DFT results

compound, system, functional, remark, shortest O–Ru bond length between adsorbate and surface [angstrom], C–H bond length in the adsorbate [angstrom], C–O bond length in the adsorbate [angstrom]
CH3O on the (10-15) surface of ruthenium precovered with 8.9 CO species per nm², A = 1.35 nm², rev-vdW-DF2, "the layer rearranges into a higher form than its reference, and a lower one may exist; the search may have missed a lower arrangement of the layer", 2.02, 1.10, 1.44